Simulation summary

With PBEsol+DMFT, we obtain for SrMnF6 (R-3m) a largest long-lived d-shell local moment in the paramagnetic state of 2.943 Bohr magnetons and a maximum instantaneous local moment of a d shell of 3.095 Bohr magnetons. Calculations on xenotime-type holmium(III) arsenate with DFT (PBEsol) yield a ΔHf of -2.33 eV/atom. Calculations on the (010) surface of Pb2Sn2HgS5 (Cm) (8.3 Å film) with r2SCAN+SOC (remark: doubtful: it includes the strain energy of another functional's geometry) yield a specific surface energy of 0.15 J/m2. Calculations on a (10-11) slab of Fe4Ni (film thickness ~8 Å, {733}-oriented with respect to the parent cubic axes, Mn in place of the outermost Fe) with DFT (r2SCAN) yield a magnetic moment per atom of 2.54 μB per atom. Calculations on substitutional As on the Ge site in Sn2GeSi9 (No. 156) (1 of 4 replaced) with r2SCAN+SOC yield an average DOS within approximately ±0.4 eV of the Fermi level of 0.144 states/eV per atom. With SOGGA, we obtain for the (001) surface of Ag4Cu (Cmcm) (6.0 Å film) (remark: doubtful: the k-mesh, or the interpolation on it, may be too coarse) an average DOS within approximately ±0.2 eV of the Fermi level of 0.361 states/eV per atom. Calculations on LaIr2Al3 (P6/mmm) with WC yield an average DOS within approximately ±0.4 eV of the Fermi level of 0.592 states/eV per atom. Calculations on the (110) facet of TiTe4 (No. 124) (18.2 Å thick film) with DFT (r2SCAN) yield an average DOS within approximately ±0.2 eV of the Fermi level of 0.274 states/eV per atom.